crystal  space group  case  theory  result  experimental value
AlCo$_{2}$FeGaHfIr$_{2}$  Pm, #6  superlattice with 2/2 periodicity  MACE-MPA-0 (machine-learned potential)  Voigt–Reuss–Hill shear modulus 63.45 GPa; Young's modulus (Voigt–Reuss–Hill average) 173.0 GPa; Poisson's ratio (Hill) 0.363; v$_{L}$ (polycrystal) 4.872 km/s; shear sound speed (polycrystalline) 2.260 km/s; Debye characteristic temperature from elastic data 315.0 K  -
Ag$_{2}$AlO$_{4}$Sc  P2/c, #13  superlattice with 2/2 periodicity  MACE-MPA-0 (machine-learned potential)  Voigt–Reuss–Hill shear modulus 59.11 GPa; Young's modulus (Voigt–Reuss–Hill average) 155.1 GPa; Poisson's ratio (Hill) 0.312; v$_{L}$ (polycrystal) 6.162 km/s; shear sound speed (polycrystalline) 3.219 km/s; Debye characteristic temperature from elastic data 458.4 K  -
NbTaTl$_{2}$Zn$_{4}$  P4/mmm, #123  superlattice with 1/1 periodicity  SevenNet-l3i5 (machine-learned potential)  Voigt–Reuss–Hill shear modulus 19.71 GPa; Young's modulus (Voigt–Reuss–Hill average) 55.24 GPa; C$_{11}$ 117.4 GPa; C$_{12}$ 65.07 GPa; C$_{13}$ 91.87 GPa; C$_{33}$ 126.0 GPa  -
Sc4CuAuZnAl  P3m1  3 + 3 superlattice  MACE-MPA-0 (machine-learned potential)  Voigt–Reuss–Hill shear modulus 39.88 GPa; Young's modulus (Voigt–Reuss–Hill average) 101.6 GPa; Poisson's ratio (Hill) 0.274; v$_{L}$ (polycrystal) 4.680 km/s; shear sound speed (polycrystalline) 2.610 km/s; Debye characteristic temperature from elastic data 324.9 K  -
Bi$_{2}$O$_{8}$SbV  I$\bar{4}$, #82  superlattice with 1/1 periodicity  SevenNet-l3i5 (machine-learned potential)  Voigt–Reuss–Hill shear modulus 23.19 GPa; Young's modulus (Voigt–Reuss–Hill average) 65.30 GPa; highest Γ-point phonon frequency of the simulation cell 733.1 cm^-1; Poisson's ratio (Hill) 0.408; v$_{L}$ (polycrystal) 4.524 km/s; shear sound speed (polycrystalline) 1.781 km/s  -
GaNbW  I4mm, #107  -  PET-OMat-S (machine-learned potential)  Voigt–Reuss–Hill shear modulus 90.58 GPa; Young's modulus (Voigt–Reuss–Hill average) 233.9 GPa; C$_{11}$ 268.2 GPa; C$_{12}$ 149.4 GPa; C$_{13}$ 125.9 GPa; C$_{33}$ 346.0 GPa  -
rock-salt PbSe  -  -  WC  Voigt–Reuss–Hill shear modulus 30.51 GPa; Young's modulus (Voigt–Reuss–Hill average) 77.59 GPa; C$_{11}$ 143.0 GPa; C$_{12}$ 13.32 GPa; C$_{44}$ 17.42 GPa; Poisson's ratio (Hill) 0.271  shear modulus = 25.9 GPa (clausthalite), Young's modulus = 64.8 GPa, C11 = 117.8 GPa (cubic, single crystal, 298 K), C12 = 19 GPa (cubic), C44 = 15.91 GPa (298 K), Poisson's ratio = 0.28
AlGaSnBi2  P4/mmm  2 + 2 superlattice  PET-OMAD-S (machine-learned potential)  Voigt–Reuss–Hill shear modulus 6.76 GPa; Young's modulus (Voigt–Reuss–Hill average) 19.43 GPa; Poisson's ratio (Hill) 0.438  -
PdPtW  Imm2, #44  -  MACE-MPA-0 (machine-learned potential)  Voigt–Reuss–Hill shear modulus 131.5 GPa; Young's modulus (Voigt–Reuss–Hill average) 343.6 GPa; highest Γ-point phonon frequency of the simulation cell 185.8 cm^-1; Poisson's ratio (Hill) 0.307; v$_{L}$ (polycrystal) 5.186 km/s; shear sound speed (polycrystalline) 2.739 km/s  -
Ge$_{8}$HfTi$_{2}$Zr  Pmm2, #25  superlattice with 1/1 periodicity  PET-MAD-S 1.6 (machine-learned potential)  Voigt–Reuss–Hill shear modulus 68.43 GPa; Young's modulus (Voigt–Reuss–Hill average) 168.7 GPa; Poisson's ratio (Hill) 0.233; v$_{L}$ (polycrystal) 5.048 km/s; shear sound speed (polycrystalline) 2.979 km/s; Debye characteristic temperature from elastic data 382.3 K  -
Sc$_{2}$SeTe  R3m, #160  -  PET-OMAD-S (machine-learned potential)  Voigt–Reuss–Hill shear modulus 47.50 GPa; Young's modulus (Voigt–Reuss–Hill average) 118.3 GPa; C$_{11}$ 129.0 GPa; C$_{12}$ 33.80 GPa; C$_{13}$ 59.86 GPa; C$_{33}$ 137.4 GPa  -
MnNb$_{5}$  Cmmm, #65  -  SevenNet-l3i5 (machine-learned potential)  Voigt–Reuss–Hill shear modulus 21.41 GPa; Young's modulus (Voigt–Reuss–Hill average) 61.72 GPa; Poisson's ratio (Hill) 0.442; v$_{L}$ (polycrystal) 4.956 km/s; shear sound speed (polycrystalline) 1.600 km/s; Debye characteristic temperature from elastic data 210.1 K  -